Computed values

C<sub>5</sub>TaTi<sub>5</sub> [C2/m], element: H; the filling of voids (a learned potential's choice of filling); hydrogen uptake in atoms per formula unit 1
CdMg<sub>2</sub>O<sub>3</sub> [P-3m1], element: H; the filling of voids (r2SCAN); hydrogen uptake in atoms per formula unit 2